First-principles data

HfF₄ (bulk) (space group C2/c), etch reaction HfF4(s) + 2 Hdmae(g) → HfF2(dmae)2(g) + 2 HF(g) (dmae = 2-dimethylaminoethoxide)
functional: ωB97M-V//r2SCAN+rVV10
remark: only r2SCAN+rVV10 has a lab check's verdict
overall reaction energy per atom removed: 2.29 eV